When a neutral nitrogen vacancy (Vac_N) in hexagonal V₅Si₃N in P6₃/mcm is calculated with r2SCAN, the change in net magnetic moment per vacancy is 0.00 μB.

We ran r2SCAN on rhombohedral RaZnC₂O₆ in R-3 and found that its cell volume per atom is 12.7 A^3/atom.